Simulation summary

Formula  Symmetry  Case  Method  V/N [Å³ per atom]
monoclinic CrO2Cl2  P21, no. 4  under 0.5 GPa pressure  HSE06+D3  21.6